Calculated properties

We ran r2SCAN+rVV10 on the band of the symmetric Ru-C stretch of CH bonded to two C and Ru (one mode per cell) at the reacting site after the step RuCp2 → Ru(C5H5)* + C5H5* on Ir(111) (clean) (1.0 nm² supercell) (remark: such values missed their lab check in r2SCAN+rVV10; the product may have lower forms) and found that its harmonic vibrational frequency is 313 1/cm and its ω_harm (D in place of H) is 301 1/cm. We ran harmonic transition-state theory on optB88-vdW//rev-vdW-DF2 on Al(CH₃)₃* → Al(CH₃)₂* + CH₃* on PF₃-precovered (2.9 nm⁻²) Al/Ir-terminated IrAl(110) (1.02 nm² surface supercell) (remark: the same calculation in rev-vdW-DF2 missed its lab check on clean surfaces' barriers; no saddle, as the path falls straight to the products) and found that its log10 of the unblocked reaction probability per gas-surface encounter at 300 °C (no blocking by the layer) is 0.0. When the gas-phase addition of HF to MoOCl₄ to form Mo(OH)Cl₄F is calculated with CCSD(T)//ωB97X-D3(BJ) (remark: not checked against measurements), the molar reaction enthalpy Δ_rH at T = 298 K is 87.4 kJ/mol. We ran HSE on Pca2₁ HfO₂ with 6.25% Na on cation sites, compensated by vacancies on 4.69% of O sites (zero external stress, random alloy modelled by one Hf₃₀Na₂O₆₁ SQS) (remark: the polar phase is strongly distorted) and found that its direction-averaged clamped-strain static permittivity is 23.6, its long-axis (a) static dielectric constant, strain-clamped is 19.5, its static dielectric constant along b at fixed strain is 22.6 and its static k value along the polar c axis at fixed strain is 28.7. We ran r2SCAN+rVV10 on a vacuum-separated HfO₂ (001) slab containing 6 cation layers and constructed from the monoclinic structure (space group P21/c) (2×1 surface cell, unpassivated surfaces, 1 Ca_Hf and 1 V_O per 53 Å² supercell, dopants in the central layers of the slab) (remark: not checked against measurements) and found that its Ca solution energy with rock-salt CaO as the Ca source and monoclinic HfO₂ as the sink is 1.791 eV per Ca and its magnitude of the doping-induced change in the vacuum-level step is 0.28 eV. We ran harmonic transition-state theory on r2SCAN+rVV10//rev-vdW-DF2 on the reaction Mo(CH2CHCH2)Cp(CO)2* → Mo(CH2CCH2)Cp(CO)2* + H* on Mo(321) precovered with 10.8 O per nm² (1.67 nm² surface supercell) (remark: the same calculation in rev-vdW-DF2 missed its lab check on clean surfaces' barriers; may be too fast, as any rise to the separated fragments isn't counted) and found that its log10 of the unblocked reaction probability per gas-surface encounter at 300 °C (no blocking by the layer) is -7.3. We ran r2SCAN-D4//ωB97X-D3(BJ) on the gas-phase proton-transfer reaction PtF₅I + HI → PtF₄I₂ + HF (remark: the same calculation in ωB97M-V missed its lab check on activation energies; a lower saddle may exist; one step's saddle wasn't found in DFT; strong spin-orbit coupling is left out) and found that its enthalpy of the transition state at 298 K relative to the separated reactants for step 2 of 2 on the triplet pathway is -102.9 kJ/mol. When zirconium-site strontium neighboring zirconium-site silicon in monoclinic O₂Zr (No. 14) (charge -1, spin 1/2, about C1 symmetry, nucleus: O with 3 Zr at 2.03 to 2.14 Å, 2.68 Å from the atom with the most spin) is calculated with HSE (remark: this charge is never the stable one), the Fermi contact hyperfine coupling a_iso of ¹⁷O is -7.01 MHz, the A_dip(¹⁷O) (A∥ = A_iso + 2A_dip) is -5.24 MHz, the nuclear quadrupole coupling constant of ¹⁷O is -0.55 MHz, the η_EFG is 0.38, the integrated spin magnetization in the atom's Voronoi volume is 0.029 electrons and the local s-channel spin population (PAW-sphere projection) is 0.001 electrons. We ran HSE on Y on Hf's site next to Zr on Hf's site in monoclinic HfO2 (P21/c) (charge 0, spin 1/2, about C1 symmetry, nucleus: Zr with 7 O at 1.99 to 2.26 Å, part of the defect, 3.72 Å from the atom with the most spin) (remark: the isotropic part is numerically unsure by about 3 MHz; the isotropic part lacks core polarization) and found that its a_iso(⁹¹Zr) is 0.46 MHz. We ran optB88-vdW//rev-vdW-DF2 on CH₂CHCHCH₂* on Al-terminated Ni₂Al₃(101̄1) (remark: the same calculation in rev-vdW-DF2 missed its lab check) and found that its E_ad (negative = bound) is -2.60 eV and its ΔE_form (ref. CH₄(g) and H₂(g)) is 2.10 eV. When bond scission in CH₃OH* to give CH₃* and OH* on Ru(101̄5) with a pre-existing C₂H₅ adlayer of density 5.9 nm⁻² (1.35 nm² surface supercell) is calculated with rev-vdW-DF2 (remark: this method missed its lab check on clean surfaces' barriers; the layer has a lower arrangement that the search missed; the search may have missed a lower arrangement of the layer), the activation energy from the adsorbed reactant is 1.54 eV and the saddle-point energy with respect to the gaseous reactant is 1.01 eV. We ran r²SCAN on substitutional As on the N site at a pure-screw threading dislocation (b = c) in AlN (No. 186) (b = [0001], u = [0001], lowest-energy core of those found, linear defect density 1/(10.0 Å)) (remark: not checked against measurements) and found that its Fermi level above the bulk VBM at which the defect at the core changes between charge states +2 and 0 is 1.70 eV, its charge transition level ε(+2/+1) in the bulk, relative to the VBM is 0.06 eV and its charge transition level ε(+1/0) in the bulk, relative to the VBM is 0.73 eV. We ran DD-PBE0 on r2SCAN geometries on a-SiOₓ with x = 1.5 and one extra Co atom (lowest-energy site per supercell, averaged over supercells) (remark: not checked against measurements; the glass is a bond-switching model; this method may prefer other sites) and found that its (+2/+1) thermodynamic transition level above the valence band edge is 1.46 eV and its (+1/0) thermodynamic transition level above the valence band edge is 2.80 eV. When solid Hf(C15H39N4Si3)(NHtBu) (C15H39N4Si3 has SMILES C[Si](C)(C)[N-]CCN(CC[N-][Si](C)(C)C)CC[N-][Si](C)(C)C) (molecular crystal, space group Cc, 2 formula units per primitive cell, hypothetical packing copied from the Zr analogue, an ordered model of a disordered crystal) is calculated with PBE0-D4//rev-vdW-DF2 (remark: the same calculation in rev-vdW-DF2 missed its lab check on differences between like compounds), the ΔE_sub (static, no vibrations) is 116.1 kJ/mol, the enthalpy change on sublimation at 298 K is 113.6 kJ/mol and the static sublimation energy (D4 dispersion term only) is 141.1 kJ/mol. We ran harmonic transition-state theory on r2SCAN+rVV10//rev-vdW-DF2 on SiFI₂* → SiI₂* + F* on the Si-terminated Mo₅Si₃(110) surface (remark: the same calculation in rev-vdW-DF2 missed its lab check on barriers) and found that its log10(k_1/s⁻¹), forward step, T = 200 °C is 5.6, its log10(k_1/s⁻¹), forward step, T = 300 °C is 6.8, its log10(k_1/s⁻¹), forward step, T = 400 °C is 7.6 and its log10 k_b (s⁻¹ per site, unit coverages) at 300 °C is 5.6. When a Zn atom (bonded to 4 O at 1.86 to 2.09 Å) in amorphous In-Ga-Zn-O (In:Ga:Zn = 2:1:3) (quenched sample no. 3, free of defects) is calculated with r2SCAN with semicore states (remark: such values missed their lab check; a learned potential made the glass), the C_Q(⁶⁷Zn) is -27.4 MHz.